formula & symmetry & system & method & remark & result \\
\hline
bixbyite In$_{2}$O$_{3}$ & - & $\mathrm{Mo_{In}}$, ground-state configuration in each charge state & DFT-HSE06 & the supercell may bias an open shell's anisotropy; not checked against measurements & lowest principal value of the force dipole tensor at defect charge q = +1, Fermi level at the top of the valence band (positive when it dilates the crystal) -5.2 eV; intermediate principal double-force moment of the defect (elastic dipole, positive = expansive), charge +1, Fermi level at the top of the valence band -4.5 eV; largest eigenvalue of the defect force-dipole tensor at charge +1, with the Fermi level at the valence band edge (positive when the defect expands the lattice) -3.7 eV \\
gas-phase reaction Ta(OH)2 → Ta(OH) + OH & - & - & a collision-limit estimate on r2SCAN-D4//PBE0-D3(BJ) & not checked against measurements; a ground state's spin is unsure; spin-orbit coupling is treated only roughly & log10 of the upper-bound first-order rate constant (s⁻¹) in the high-pressure limit at 200 °C -46.5; log10 of the upper-bound first-order rate constant (s⁻¹) in the high-pressure limit at 300 °C -35.4; log10 of the upper-bound first-order rate constant (s⁻¹) in the high-pressure limit at 400 °C -27.6 \\
Al(N(CH$_{3}$)$_{2}$)Br$_{2}$ adspecies on the Al-terminated (110) surface of Al$_{3}$Ti & - & - & optB88-vdW//rev-vdW-DF2 & the same calculation in rev-vdW-DF2 missed its lab check & E$_{ad}$ (negative = bound) -2.57 eV; E$_{form}$ (ref. Al(s), HBr(g), CH$_{4}$(g), NH$_{3}$(g), H$_{2}$(g)) -3.38 eV \\
cubic Mo & Im-3m & cobalt as a solute on the (110) face, (5 4 -1) vicinal without reconstruction, Co adatoms on 11.5 Å wide terraces separated by steps running along [1-11], Co–Co spacing 8.1 Å parallel to the steps & RPBE on rescaled PBEsol geometries & - & Co site moment, m(Co) 0.9 Bohr magnetons \\
Mo(NH3)(CO)5 adsorbed on Mo/N-terminated β-Mo2N(001) & - & - & rev-vdW-DF2 & - & nearest-neighbour distance from adsorbate Mo to surface Mo 2.88 Å; shortest C–Mo bond length between adsorbate and surface 2.12 Å; shortest O–Mo bond length between adsorbate and surface 2.14 Å; longest Mo-C bond length in the adsorbate 2.31 Å; longest C-O bond length in the adsorbate 1.36 Å; molybdenum–nitrogen bond length in the adsorbate 2.37 Å \\
gaseous ClF5⁻ & - & doublet, anion of: chlorine pentafluoride & ωB97X-D3(BJ) & - & Cl Hirshfeld charge 0.45 e; minimum Hirshfeld charge on a single F atom -0.30 e; most positive F net atomic charge by Hirshfeld partitioning -0.29 e; Hirshfeld N$_{α}$ − N$_{β}$ for the Cl atom 0.27; minimum stockholder (Hirshfeld) spin population at an individual F atom 0.03; highest Hirshfeld-partitioned spin population at a single F center 0.59 \\
TiF$_{3}$–OTi(OH)$_{3}$ + H2O (aqueous Ti–O cleavage, TiO$_{2}$ cluster model) & - & hydrolysis pathway, in pure water, 3 extra water molecules treated explicitly & LC-ωPBE-D3(BJ)/SMD//B3LYP-D4 & this method missed its lab check; the change with temperature is unreliable; the metal has fewer neighbors than in many solids, so may react far more easily than its film; the metal may hold too few waters; ωB97M-V's barriers on metals are below measured ones; forms with a further bridge, which can be much lower, were left out & log10 of the reaction rate per bond in 1/s from the Eyring equation for pure water at 80 °C 4.9; log10 of the reaction rate per bond in 1/s from the Eyring equation for pure water at 160 °C 6.2 \\
orthorhombic Ni$_{2}$Si & Pnma & (100) face, outer planes as cut: Si/Ni/Ni/Ni at depths of 0.0/0.2/0.9/1.3 Å, axes: 5.0 × 3.7 × 7.0 Å & RPBE//rev-vdW-DF2 & not checked against measurements & surface formation energy 2.08 J m⁻² \\